Calculated properties

| Compound | Space group | Case | Theory | Remark | Result |
|---|---|---|---|---|---|
| InSb | Pmmn | -1.5% uniaxial strain along [100] | PBE+D3(BJ) | - | density of states within about 0.2 eV of the Fermi level 0.413 states/eV per atom; mean Fermi velocity 10.38 10⁵ m/s |
| CsCl-type AgLi | - | - | r²SCAN | - | density of states within about 0.2 eV of the Fermi level 0.272 states/eV per atom; shear modulus (Hill average) 13.90 GPa; Young's modulus (Hill average) 37.89 GPa; elastic constant C11 50.48 GPa; elastic constant C12 43.74 GPa; elastic constant C44 31.98 GPa |
| HfTaC₂ | P4/mmm, tetragonal | - | GGA-PBE | - | density of states within about 0.2 eV of the Fermi level 0.266 states/eV per atom; mean Fermi velocity 8.059 10⁵ m/s |
| NiPdPtFe | R3m, rhombohedral | +1% biaxial strain in the (10-10) plane | GGA-PBEsol | - | density of states within about 0.2 eV of the Fermi level 1.007 states/eV per atom; mean Fermi velocity 3.462 10⁵ m/s; spin polarisation near the Fermi level -48.69 %; largest spin moment on one atom 2.845 μB; energy relative to the unstrained cell 2.949 meV/atom; mean in-plane stress, positive in tension 3.630 GPa |
| Sn₂GePb₂ | Imm2, orthorhombic | - | r2SCAN+rVV10 | - | density of states within about 0.2 eV of the Fermi level 0.173 states/eV per atom |
| Nb₃Ti₃C₄ | P3̄m1, trigonal | at 10 GPa | vdW-DF | - | density of states within about 0.2 eV of the Fermi level 0.439 states/eV per atom |
| Pd₂Si | P6₃/mmc, hexagonal | at 1.5 GPa | r²SCAN | - | density of states within about 0.2 eV of the Fermi level 0.418 states/eV per atom |
| ordered In₀.₅Ga₀.₅ | Pm3̄m, cubic | - | RPBE | - | density of states within about 0.2 eV of the Fermi level 0.439 states/eV per atom; mean Fermi velocity 13.46 10⁵ m/s |
| Nb₂TaCaO₆ | Amm2, orthorhombic | - | r²SCAN | doubtful | density of states within about 0.2 eV of the Fermi level 0.248 states/eV per atom |
| SnHfSe₂Te₂ | P2/m, monoclinic | on the lattice of HfPtSe2Te2 | rVV10 | - | density of states within about 0.2 eV of the Fermi level 0.430 states/eV per atom |
| ordered Hf₀.₅Zr₀.₅Si | Pmc2₁, orthorhombic | +3.6% shear strain between [001] and [010] | GGA-PBEsol | - | density of states within about 0.2 eV of the Fermi level 0.258 states/eV per atom |
| Cr₂SrBaO₆ | Fm3̄m, cubic | +2% biaxial strain in the (001) plane | GGA-PBEsol | - | density of states within about 0.2 eV of the Fermi level 0.725 states/eV per atom; largest spin moment on one atom 1.615 μB; energy relative to the unstrained cell 8.133 meV/atom; mean in-plane stress, positive in tension 5.744 GPa |
| NbTa₂TiC₄ | Cmmm, orthorhombic | +6.75% shear strain between [100] and [001] | GGA-PBE | - | density of states within about 0.2 eV of the Fermi level 0.338 states/eV per atom |
| RuSb₄ | P2₁/c, monoclinic | - | PW91 | - | density of states within about 0.2 eV of the Fermi level 0.431 states/eV per atom |
| ordered Hf₀.₇₅Zr₀.₂₅ | Pmm2, orthorhombic | - | PBE+SOC | - | density of states within about 0.2 eV of the Fermi level 0.822 states/eV per atom; mean Fermi velocity 3.208 10⁵ m/s |
| CsCl-type RuAl | - | - | DFT-LDA | - | density of states within about 0.2 eV of the Fermi level 0.769 states/eV per atom; mean Fermi velocity 5.712 10⁵ m/s |